formula  symmetry  functional  result
SrCaMgBiSb  Cmc21  r²SCAN  energy of formation -1.05 eV per atom
cubic Au4Si  Im-3m, #229  r²SCAN  volume 19.4 Å³ per atom